C diffusing along the (20-21)[1-210] STGB of hcp Ru was studied in DFT-r2SCAN (remark: this method missed its lab check), where its relative energy of substitutional C, referenced to the most stable C state there equals 1.60 eV and its energy difference between interstitial C and the most stable state of C there equals 0.00 eV.
Within DFT-PBEsol, substoichiometric polar Pca2_1 Hf0.5Zr0.5O2 with uncompensated oxygen vacancies occupying 1.56% of the O sublattice (0% biaxially strained (001) film, disorder represented by a single Hf16Zr16O63 SQS, concerted polarization flip along the tetragonal pathway) (remark: not checked against measurements) is found to have an energy of the switched state referenced to the as-built state, dopants staying on the same sites of -0.3 meV per formula unit and a c-axis spontaneous polarization, half the polarization change on switching of 55.4 μC/cm².
Within LAK on r2SCAN geometries, an O atom (bonded to 1 In and 2 Ga; 2.65 Å from the defect) at interstitial H (charge +1; as a hydroxyl; nearest metals Ga at 2.3 Å, Ga at 2.5 Å, Ga at 2.6 Å, Ga at 3.0 Å and Ga at 3.2 Å) in amorphous indium gallium oxide with an atomic In:Ga ratio of 1:5 (remark: such values missed their lab check; a learned potential made the glass; the sign means little, as η is near 1) is found to have a ¹⁷O QCC (C_Q) of -4.66 MHz.
The band of the Si-Cl stretch of Cl bonded to Si (mixed with the motion of the slab's own bonds; 3 modes per cell) at the reacting site after the step SiH2Cl2(g) → SiH2Cl* + Cl* (at two bonded surface atoms (bare Si and bare Si)) on otherwise H-terminated Si(110) (slab model with a cell area of 1.3 nm²) was studied in r2SCAN+rVV10 (remark: the product may have lower forms), where its lowest harmonic normal-mode frequency within the band equals 491 cm^-1, its highest harmonic normal-mode frequency within the band equals 544 cm^-1, its harmonic wavenumber for polarization perpendicular to the surface equals 542 cm^-1 and its harmonic frequency for in-plane polarization equals 528 cm^-1.
Cl on O's site in amorphous In-Ga oxide (In:Ga = 1:1) (at an O site originally bonded to Ga at 1.83 Å, In at 2.09 Å, In at 2.10 Å) was studied in DFT-HSE06 (remark: a learned potential made the glass; not checked against measurements; one site in one model; one of its charges may have a lower form; the ion has left its site, so it's more like an interstitial near a neutral vacancy; includes a lasting rearrangement of the glass), where its (-/+) CTL below the CBM equals -0.77 eV.
Ni(iPr-dad)2 adsorbed on Ni/Si-terminated NiSi(111) precovered with 7.8 Ni per nm² (1.54 nm² cell, iPr-dad: 1,4-diisopropyl-1,4-diazabutadiene) was studied in rev-vdW-DF2, where its shortest adsorbate-to-substrate Ni–Si bond distance equals 2.46 Å, its shortest adsorbate-to-substrate N–Ni bond distance equals 1.93 Å, its shortest adsorbate-to-substrate C–Ni bond distance equals 2.07 Å, its longest C–C bond in the adsorbed species equals 1.53 Å, its longest nickel-nitrogen bond length in the adsorbate equals 1.99 Å and its longest carbon-nitrogen bond length in the adsorbate equals 1.49 Å.
Within HSE06 ΔSCF on r2SCAN+rVV10 geometries, a Si atom (bonded to N and 3 C; Si-N 1.75 Å, Si-C 1.86 to 1.88 Å) of intact adsorbed SiMe3(NHSiMe3) on bare m-HfO2(001) surface (areal coverage of 0.95 per square nanometer) (remark: its lab check passed, but had no case like this; the surface is metastable, as it has a lower form; at best metastable, as a reacted form is lower; a bond of the surface opens) is found to have a Si 2p3/2 core ionization energy (relative to the vacuum level of the surface with no adsorbate, calibrated using one experimental peak) of 105.84 eV.
A Fe atom occupying a Si lattice site in hafnium silicate (HfSiO4) [I4_1/amd] was studied in DD-RSH-CAM (remark: less sure for a partly filled d or f shell; a charge may not be stable; the carriers may be the host's own; this method missed its lab check), where its (3-/2-) CTL above the VBM equals 8.65 eV, its (3-/2-) CTL below the CBM equals 0.25 eV, its (4-/3-) CTL above the VBM equals 8.85 eV and its (4-/3-) CTL below the CBM equals 0.04 eV.
Within r2SCAN with semicore states, a Ga atom (bonded to 4 O at 1.81 to 1.94 Å) in amorphous indium gallium zinc oxide with an atomic ratio of In:Ga:Zn = 1:4:1 (non-defective cell, melt-quench realization 5) (remark: such values missed their lab check; a learned potential made the glass) is found to have a gallium-71 quadrupolar coupling C_Q of 19.0 MHz.
A surface Ti atom (bonded to 6 Si, and to O of the adsorbate; 0.1 Å below the adsorbate-free surface's top heavy atom) beside reacted Mo(CO)6 (split into C6MoO5 (on Si and Ti) and O (on Si and Ti)) on pristine (001) facet of C54-type TiSi2 (areal coverage of 0.64 per square nanometer) was studied in r2SCAN ΔSCF on r2SCAN+rVV10 geometries (remark: its lab check passed, but had no case like this; the thin slab distorts; the surface is metastable, as it has a lower form; its calibration, in a metal, may not carry over; other products may be lower), where its Ti 2p3/2 BE (vs. EF, one-point calibration to experiment) equals 453.78 eV.
Within r2SCAN+rVV10 on r2SCAN geometries, (001) cleavage with Se replacing Si atoms at the fracture plane in molybdenum disilicide (MoSi2) [I4/mmm] (C11b structure, 2.44 Se per nm² or 1 per 4 primitive cells of the plane, charge-neutral cell, cleaved between atomic planes 1.33 Å apart, Si-terminated on both sides) (remark: not checked against measurements) is found to have a change in unrelaxed cleavage energy per Se atom with respect to the pristine crystal of -2.75 eV, a critical stress σc for rigid cleavage, estimated at the r²SCAN peak-stress opening of 30.7 GPa and a relative change in cohesive strength vs. the pure crystal (estimated at the r2SCAN peak-stress separation) of -15.5 %.
Within r2SCAN+rVV10, an unsupported 6-cation-layer (001) slab cleaved from ferroelectric o-ZrO2 (Pca21) (polar axis along c, 1×2 supercell (53 Å²) with 2 OH⁻ adsorbed on the positive surface and 2 H⁺ on the negative surface, 1 Ca substituting for Zr and 1 oxygen vacancy, dopants in the outermost cation layer of the positive polar surface) (remark: not checked against measurements; the doped film is only metastable) is found to have an average bond-vector distortion on doping, cation layer 1 counted from the P⁺ face of 0.92 Å, an average bond-vector distortion on doping, cation layer 2 counted from the P⁺ face of 0.25 Å, an average bond-vector distortion on doping, cation layer 3 counted from the P⁺ face of 0.08 Å, an average bond-vector distortion on doping, cation layer 4 counted from the P⁺ face of 0.03 Å, an average bond-vector distortion on doping, cation layer 5 counted from the P⁺ face of 0.02 Å and an average bond-vector distortion on doping, cation layer 6 counted from the P⁺ face of 0.01 Å.
A Fe atom occupying a Sn lattice site in rutile tin dioxide (orientation-averaged, defect charge -1, spin moment 5 μB, neglecting scattering by free electrons and holes) was studied in r2SCAN + T-matrix and Boltzmann transport (remark: this method missed its lab check on dopants that give free carriers; the defect's scattering is probably a little low; leaves out scattering by the defect's spin or reorientation), where its defect concentration for a 10% reduction in lattice thermal conductivity at 300 K equals 1.3e+20 per cm³.
Within DFT-r2SCAN, diffusion of interstitial Be in vanadium aluminum carbide (V2AlC) [P6_3/mmc] is found to have a m_Be, lowest-energy state of 0 μB, a ground-state relaxation volume of 6.4 Å^3, a shortest Be-Al distance in the lowest-energy state of 2.10 Å and a shortest Be-V distance in the lowest-energy state of 2.65 Å.
Ga on Al's site next to N on O's site in alpha-Al2O3 [R-3c] (charge +4, C1 symmetry) was studied in RPBE at r2SCAN's lattice, where its interatomic distance d_N–O from the defect N, averaged over 2 adjacent O atoms equals 1.398 Å.
Within PBEsol on HSE06 geometries, the Fe-Al pair (Fe_Ga–Al_Ga) in wurtzite gallium nitride (charge 0, spin 5/2, about C1 symmetry, nucleus: Ga with 4 N at 1.94 to 1.96 Å, 3.17 Å from the atom with the most spin) (remark: the isotropic part lacks core polarization) is found to have an isotropic hyperfine parameter a(⁶⁹Ga) of 9.89 MHz and a b(⁶⁹Ga) (axial hf term, A∥ = a + 2b) of 1.18 MHz.